First-principles data

Mg₃CaO₄ (#47) | DFT (r2SCAN) | atomic volume 10.5 Å³ per atom
AlNiPt₂ (#123) | optB86b-vdW | magnetic moment 0.14 μB per atom
TiNbC₂ (#25), with the lattice vectors of WNbC₂ | hybrid DFT (HSE06) | near-Fermi-level density of states (DOS, window half-width ≈ 0.2 eV) 0.569 states/eV per atom | mean Fermi velocity ⟨vF⟩ 3.347 10⁵ m/s
Ti₂PtAg (#123) | HISS | computed electronic band gap 0.00 eV
Cd₂HgZnTe₄ (#156) | DFT (PBEsol) | stiffness matrix element C33 78.63 GPa | stiffness matrix element C44 12.65 GPa | isotropic Poisson ratio (VRH) 0.342 | longitudinal wave velocity of the polycrystalline aggregate 3.143 km/s | speed of sound (shear waves, polycrystal) 1.541 km/s | elastic Debye temperature θD 161.2 K
WAs₂ (#181) | HISS | near-Fermi-level density of states (DOS, window half-width ≈ 0.2 eV) 0.360 states/eV per atom
MoRh₅ (#189) | hybrid DFT (HSE06) | atomic volume 13.7 Å³ per atom
RbBaSb (#194) | hybrid DFT (HSE06) | computed smallest direct gap 0.455 eV | directionally averaged hole effective mass (harmonic mean) 0.188 m_e
Ag2SnSeSTe (Cc) | optB88-vdW (remark: doubtful: it includes the strain energy of another functional's geometry) | formation energy referenced to the Cmc21 phases of Ag₂SnSe₂Te and Ag₂SnS₂Te -0.922 meV/atom
La5YAu4Li2 (I4mm) | OFR2 | near-Fermi-level density of states (DOS, window half-width ≈ 0.4 eV) 1.006 states/eV per atom
Pd₄Se (#114), uniaxial [001] strain of +3.6%, laterally clamped | DFT (r2SCAN) | near-Fermi-level density of states (DOS, window half-width ≈ 0.2 eV) 0.483 states/eV per atom | strain-induced change in total energy 10.49 meV/atom | tension-positive uniaxial stress 5.552 GPa
Mg3Sc4Ti (P4/mmm) | HISS | computed electronic band gap 0.00 eV